According to HISS, NiSi2 (Fm-3m) has a density of electronic states g(E) within roughly 0.4 eV on either side of the Fermi level of 0.228 states/eV per atom. According to DFT (PBEsol), Sb_Sn in hexagonal Y5Sn3 (P63/mcm, No. 193) (1 out of 12) has a ΔE_sub of -0.6 eV. According to r²SCAN+SOC, the (100) facet of tetragonal LaPtAuAl2 (P4/nmm, No. 129) (d_slab = 8.7 Å) has a WF of 3.9 eV. At the hybrid DFT (HSE06) level, Li_Cd (site 2 of 3) in rhombohedral Cd5HgSSe5 (R3, No. 146) (1 out of 10) shows a calculated highest occupied to lowest unoccupied eigenvalue gap of 0.000 eV. According to hybrid DFT (HSE06), the (11-20) facet of rhombohedral HgGaSbTe (R3m, No. 160) (d_slab = 11.1 Å) has an electron affinity (EA) of 3.9 eV. At the DFT (PBEsol) level, neutral H_i in tetragonal YScNb2Ge2 (P4mm, No. 99) (24-atom supercell) shows a density of electronic states g(E) within roughly 0.4 eV on either side of the Fermi level of 0.697 states/eV per atom. At the hybrid DFT (HSE06) level, neutral antisite vanadium on the gold sublattice in tetragonal Ag2AuVS4 (I-42m, No. 121) (32-atom supercell) shows a net spin magnetization integrated over the cell of 4 μ_B and a maximum local spin moment of 1.895 μ_B. According to hybrid DFT (HSE06), the (100) facet of tetragonal FeCoPd2 (I4/mmm, No. 139) (d_slab = 7.5 Å) (remark: doubtful: the cells may be in different spin or electronic states, so their differences needn't come from the stated change) has a net magnetic moment μ of 1.5 μB per atom. At the DFT (r2SCAN) level, Br substituting for Se in KLi2SbSe4 (I-42m) (1 in 16) shows a lattice parameter a of 7.066 Å, a c-axis lattice parameter of 8.935 Å, an average distance from the impurity site to the 3 nearest atoms of 2.770 Å and a ΔV/V (per-atom volumes) of 1.414 %. According to hybrid DFT (HSE06), the (100) facet of tetragonal HfTaNb (I4mm, No. 107) (d_slab = 5.0 Å) (remark: doubtful: it includes the strain energy of another functional's geometry) has a specific surface energy of 2.1 J/m^2. According to vdW-DF-cx, the (10-10) facet of hexagonal Ca2Mg3Ir (P63/mmc, No. 194) (d_slab = 5.1 Å) (remark: doubtful) has a density of electronic states g(E) within roughly 0.2 eV on either side of the Fermi level of 0.655 states/eV per atom. At the DFT (r2SCAN) level, S substituting for Se (next to 1 In and 2 Sb) in Ba2InSbSe5 (P21) (1 in 20) (remark: doubtful: the cells may differ in a second way, such as a distortion that only some of them made, so their differences needn't come from the stated change) shows a ΔE_sub of -0.2 eV. According to DFT (PBEsol), monoclinic ordered AgGaS0.5Te1.5 (C2, No. 5) has an electron effective mass m* of 0.06 m₀. According to SevenNet-0 (machine-learned potential), neutral Vac_Al (10-fold site) in triclinic AgGa4Al3 (P-1, No. 2) (32-atom supercell, elemental reference states) (remark: doubtful: the cells may differ in a second way, such as a distortion that only some of them made, so their differences needn't come from the stated change) has a formation enthalpy of 0.0 eV. According to SCAN+rVV10, Ag_V in α-Zn3V2O8 (1 out of 4) (remark: doubtful: it includes the strain energy of another functional's geometry) has a ΔE_sub of 12.5 eV. According to DFT (r2SCAN), monoclinic ordered In0.2Ga0.4Al0.4P0.6Sb0.4 (C2, No. 5) has a cell volume per atom of 25 A^3/atom. According to DFT (PBEsol), Ga_Sn in NiAs-type SnCu (1 out of 16) has a density of electronic states g(E) within roughly 0.4 eV on either side of the Fermi level of 0.292 states/eV per atom. At the hybrid DFT (HSE06) level, B_C (site 3 of 3) in rhombohedral Hf4NbC5 (R-3m, No. 166) (1 out of 20) shows a density of electronic states g(E) within roughly 0.4 eV on either side of the Fermi level of 0.158 states/eV per atom. At the WC level, a (010) film of FePd5 (about 11 Å thick) shows a density of electronic states g(E) within roughly 0.2 eV on either side of the Fermi level of 0.965 states/eV per atom, a spin polarisation near the Fermi level of -24.01 % and a maximum local spin moment of 3.299 μ_B. At the HSEsol level, the (100) facet of tetragonal Ba2Ca2SbBiS (I4mm, No. 107) (d_slab = 10.4 Å) shows a calculated Eg^dir of 1.329 eV. At the r²SCAN+rVV10 level, S_O (site 2 of 3) in trigonal Ag6Mo2O7F3Cl (P3m1, No. 156) (1 out of 14) (remark: doubtful: it includes the strain energy of another functional's geometry) shows a ΔE_sub of 1.8 eV. At the rev-vdW-DF2 level, Sc_Y in tetragonal YZr4Ru5 (P4/mmm, No. 123) (1 out of 4) (remark: doubtful: it includes the strain energy of another functional's geometry) shows a ΔE_sub of -0.5 eV. According to DFT (r2SCAN), the (10-11) surface of Cu3Al2 (R-3m) (7.0 Å film) has a WF of 4.3 eV. At the RS-DDH level, neutral Vac_O (site 2 of 5) in monoclinic Lu2AlNbO7 (Cm, No. 8) (33-atom supercell) (remark: doubtful) shows a calculated largest energy gap near the Fermi level of 3.461 eV.